Computed values

We ran GGA-PBEsol on the band of the Si-O stretch of O bonded to Hf and Si (one mode per cell) at the reacting site after the step HfCl4 → HfCl3* + Cl* on bare α-quartz SiO2(0001) reconstructed with surface Si-O-Si bridges (1.4 nm² cell) (remark: not checked against measurements; the product may have lower forms; rough, from few k-points) and found that its integrated IR absorption intensity per cell, summed over both in-plane polarisations is 180 km/mol.